| Crystal | Symmetry | Case | Theory | Result | expt. |
|---|---|---|---|---|---|
| YZr2Ni3Al3 | Ima2 | - | PBE | volumetric mass density 5.814 g/cc; average nearest-neighbor distance 2.587 Å; a-axis lattice constant 7.124 Å; lattice constant b 12.12 Å; c 6.988 Å | - |
| RuCoSi2 | P21, No. 4 | - | PBEsol | volumetric mass density 7.575 g/cc; average nearest-neighbor distance 2.322 Å; a-axis lattice constant 4.557 Å; lattice constant b 4.558 Å; c 4.564 Å; lattice angle β of the conventional cell 90.21 deg | - |
| TaWN2 | Pmm2 | Pmm2 order with 17% unlike pairs | PBEsol | volumetric mass density 15.78 g/cc; average nearest-neighbor distance 2.191 Å; a-axis lattice constant 2.866 Å; lattice constant b 2.883 Å; c 15.01 Å | - |
| Ga2TeS | R-3m | - | PBE | volumetric mass density 5.615 g/cc; average nearest-neighbor distance 2.762 Å; a-axis lattice constant 3.967 Å; c 19.47 Å; average Ga-site bond length (6 nearest neighbors) 2.810 Å | - |
| Sc3Y2Al3N8 | Cm, No. 8 | - | r²SCAN | volumetric mass density 4.578 g/cc; average nearest-neighbor distance 2.066 Å; a-axis lattice constant 9.935 Å; lattice constant b 4.529 Å; c 9.354 Å; lattice angle β of the conventional cell 119.4 deg | - |
| Pb5Si3C4 | Pm, No. 6 | - | PBE | volumetric mass density 6.971 g/cc; average nearest-neighbor distance 2.084 Å; a-axis lattice constant 6.616 Å; lattice constant b 3.849 Å; c 10.99 Å; lattice angle β of the conventional cell 95.90 deg | - |
| GeAs2CS5 | P3m1 | - | rev-vdW-DF2 | volumetric mass density 3.992 g/cc; average nearest-neighbor distance 2.395 Å; a-axis lattice constant 3.422 Å; c 16.20 Å; mean first-shell distance ⟨R⟩ for the S site 2.594 Å | - |
| HfSnSi2O8 | P2, No. 3 | - | r²SCAN | volumetric mass density 6.102 g/cc; average nearest-neighbor distance 1.821 Å; a-axis lattice constant 5.248 Å; lattice constant b 5.337 Å; c 5.272 Å; lattice angle β of the conventional cell 117.5 deg | - |
| SiO2 (silicon dioxide) | P41212, No. 92 | at 5 GPa | PBE | volumetric mass density 2.691 g/cc; average nearest-neighbor distance 1.623 Å; shortest Si nearest-neighbor distance 1.623 Å | SiO2 (low cristobalite, P41212) at ambient pressure: density = 2.3 g/cm³ (296 K) |
| GaAl2NSb2 | P3m1 | - | PBE | volumetric mass density 4.567 g/cc; average nearest-neighbor distance 2.333 Å; a-axis lattice constant 3.976 Å; c 10.12 Å; average Sb-site bond length (4 nearest neighbors) 2.614 Å | - |
| ordered In0.75Ga0.25S | Pm, No. 6 | - | r2SCAN+D3(BJ) | volumetric mass density 4.499 g/cc; average nearest-neighbor distance 2.442 Å; a-axis lattice constant 6.581 Å; lattice constant b 3.788 Å; c 8.325 Å; lattice angle β of the conventional cell 105.3 deg | - |
| WReS4 | P-6m2, No. 187 | - | rev-vdW-DF2 | volumetric mass density 7.732 g/cc; average nearest-neighbor distance 2.411 Å; a-axis lattice constant 3.182 Å; c 12.21 Å; average W-site bond length (6 nearest neighbors) 2.420 Å | - |